DFT results

Formula  Space group  Case  Functional  Remark  Result
CoSi2  Fm-3m  B on Si's site  RPBE + defect scattering theory  not checked against measurements  residual resistivity in the dilute limit 20.4 μΩ cm per at.%
gaseous SnCl3(NiPr2)⁺  -  doublet, cation of: trichloro(diisopropylamido)tin  ωB97X-D3(BJ)  the ion is at best metastable  zero-point energy 5.437 eV
gas-phase dissociative ionization e⁻ + TiPhCl3 → TiCl3⁺ + Ph + 2 e⁻  -  -  PBE0-D3(BJ)//ωB97X-D3(BJ)  not checked against measurements  thermochemical threshold energy at 0 K 11.55 eV
Pb2ZrTiO6  R3m  Ru on Pb's site, on the 3a site with 9 O neighbours at a mean 2.77 Å  HSE06 hybrid DFT  this charge state isn't settled  distance from the Ru atom to its nearest neighbour, O (charge 0) 2.02 Å; displacement of the Ru atom from the lattice site (charge 0) 1.37 Å; distance from the Ru atom to its nearest neighbour, O (charge -1) 2.04 Å; displacement of the Ru atom from the lattice site (charge -1) 1.51 Å; distance from the Ru atom to its nearest neighbour, O (charge -2) 2.11 Å; displacement of the Ru atom from the lattice site (charge -2) 2.04 Å
AlNi  Pm$\bar{3}$m, #221  chemical (antisite) disorder, degree of long-range order η = 0.91, 1 for perfect order, 0 for a random alloy, no lattice vibrations, isotropic average  LDA + Kubo-Greenwood on PBEsol geometries  not checked against measurements  residual resistivity 15.2 μΩ cm
Mo_4 on clean TiC(100)  -  minimum-energy piled-up or vertical arrangement  r²SCAN+rVV10  -  shortest Mo-Mo distance within the cluster 2.14 Å; shortest distance to a surface C atom 2.03 Å; net Bader charge on the cluster 0.95 e; net Hirshfeld spin moment on the cluster 0.4 μB; adhesion energy against the free cluster frozen in this shape (positive if bound) 7.77 eV
indium zinc oxide (amorphous, 1 In per 5 Zn)  -  O atom (bonded to 2 In and 2 Zn; 3.06 Å from the defect) at an O vacancy holding two H (charge +2; as one H on metal and a hydroxyl; the missing O was bonded to 3 In; nearest metals In at 2.1 Å, In at 2.2 Å, In at 2.9 Å, Zn at 3.5 Å and In at 3.6 Å)  r2SCAN meta-GGA  such values missed their lab check; a learned potential made the glass  quadrupole coupling C_Q of ¹⁷O -3.61 MHz; field-gradient asymmetry η 0.47
GaAs (F-43m) with Ge on 6.25% of the As sites (1.4×10²¹ cm⁻³)  -  periodic array of neutral dopants, at the undoped r2SCAN lattice, no spin-orbit coupling  TASK on r²SCAN geometries  not checked against measurements  shift of the valence band edge on doping (aligned at the host's cores) 0.239 eV; spectral weight kept by the valence band edge 93 %; share of the valence band edge on Ge 9.8 %; shift of the conduction band edge on doping (aligned at the host's cores) 0.177 eV; spectral weight kept by the conduction band edge 97 %; share of the conduction band edge on Ge 2.3 %
gaseous Ti(NH2)(NMe2)  -  name: amido(dimethylamido)titanium  ωB97X-D3(BJ)  a structure keeps a stray imaginary mode  shortest Ti-N distance (center to ligand) 1.898 Å; longest Ti-N distance (center to ligand) 1.931 Å; N-Ti-N angle 132 degrees
4H-SiC  -  defect pair of a nitrogen substitutional on carbon and a vacancy on the silicon sublattice, 4H polytype, charge -3, on the Si site with 4 C at 1.88 to 1.89 Å and the C site with 4 Si at 1.88 to 1.90 Å, atom: N with 3 Si at 1.76 Å, part of the defect  PBEsol ΔSCF on r²SCAN geometries  such values missed their lab check  core-level N 1s binding-energy shift (relative to N on C's site at charge +1) -2.99 eV
amorphous SiO$_{2}$ with 4.1 OH per 100 Å² of surface  -  reaction RuCpEt(CO)2 → Ru(C5H5)Et(CO)* + CO (RuCpEt(CO)2 = dicarbonyl(cyclopentadienyl)(ethyl)ruthenium), 1.45 nm² surface unit cell, gas-phase pressure of 10 Pa  transition-state theory on rev-vdW-DF2//r²SCAN+rVV10  this method missed its lab check on sticking probabilities; one patch of a glass that a learned potential made; the slab has a lower form; with estimated vibrations  log10 of the net rate per site in s⁻¹, ignoring competing reactions (150 °C) -18.0; log10 of the net rate per site in s⁻¹, ignoring competing reactions (250 °C) -14.7; log10 of the net rate per site in s⁻¹, ignoring competing reactions (350 °C) -12.5; log10 of the net rate per site in s⁻¹, ignoring competing reactions (450 °C) -10.9
amorphous Si3N4 with 4.3 NH2 and 4.3 NH per nm², carrying the product of N-H* + Ru(EtCp)2 → N-Ru(EtCp)* + EtCpH  -  reaction Ru(EtCp)* + H2 → RuH(EtCp)* + H* (with that H on an atom that held the fragment), 1.16 nm² supercell  ωB97M-V//r²SCAN+rVV10  not checked against measurements; its edge-sharing tetrahedra may be unusually reactive; one patch of a glass that a learned potential made; the precursor's own reaction is doubtful; the reference surface relaxed to a lower form; the slab has a lower form  transition-state energy (relative to the separated reactants) 0.27 eV; reaction energy (from the separated reactants to the adsorbed products) -0.60 eV
m-ZrO$_{2}$ (100) slab in vacuum (P21/c, 4 cation layers)  -  unpassivated  HSE06 on r²SCAN+rVV10 geometries  this method missed its lab check; the k-mesh can miss a band edge  ionisation energy (from the bulk band edge, mean of both faces) 8.52 eV
NH$_{3}$-assisted hydrolysis of the Ge–Si bond in the SiGe cluster model GeH$_{2}$(SiH$_{3}$)-SiH$_{3}$ in aqueous solution  -  3 additional explicit water molecules, 1 M etchant, direct pathway without adduct formation  LC-ωPBE-D3(BJ)/SMD//B3LYP-D4  this method missed its lab check  Gibbs energy of the reactant complex relative to the separated reactants (25 °C) 26.4 kJ/mol; Gibbs energy of the intermediate relative to the separated reactants (with the bond broken and a new group on the center, 25 °C) 152.0 kJ/mol; Gibbs energy of the second transition state relative to the separated reactants (H transfer, 25 °C) 156.9 kJ/mol; Gibbs energy of the product complex relative to the separated reactants (25 °C) 38.7 kJ/mol
gas-phase dissociation 1-C6H12 → CH3CH2CH2CHCHCH2 + H  -  parent molecule: 1-hexene  PBE0-D3(BJ)//ωB97X-D3(BJ)  not checked against measurements  bond dissociation energy at 0 K 3.37 eV
amorphous HfO$_{2}$ with 6.7 OH per 100 Å² of surface  -  reaction O-H* + HfI4 → O-HfI3* + HI at a full inhibitor layer of butanethiol (bound by BuSH + OH* → C4H9S* + H2O; 3.3 per nm²), 1.19 nm² surface unit cell, gas-phase pressure of 10 Pa  transition-state theory on HSE06-D3(BJ)//r²SCAN+rVV10  not checked against measurements; one patch of a glass that a learned potential made; with estimated vibrations  log10 of the net rate per site in s⁻¹, ignoring competing reactions (150 °C) -4.6; log10 of the net rate per site in s⁻¹, ignoring competing reactions (250 °C) -1.3; log10 of the net rate per site in s⁻¹, ignoring competing reactions (350 °C) -0.2